{"formula": "γ-TiAl", "sg": "P4/mmm", "xc": "DFT-PBE", "mass density [g cm⁻³]": 3.829, "mean nearest-neighbor separation [Å]": 2.826, "lattice parameter along the a axis [Å]": 2.826, "cell length c [Å]": 4.065, "Ti-site bond length averaged over the 12 nearest neighbours [Å]": 2.842, "experimental value": "TiAl (L1_0, P4/mmm): density 3.89 g/cm³; TiAl (tetragonal P4/mmm): a = 2.831, c = 4.067 Å (phase in multiphase Ta-doped Ti-Al alloy, XRD Rietveld refinement)"}
{"formula": "KI", "sg": "Fm-3m", "case": "-1% uniaxial strain along [110]", "xc": "GW (G₀W₀@LDA)", "calculated band gap [eV]": 6.03, "experimental value": "unstrained KI (Fm-3m): band gap 6.3 eV"}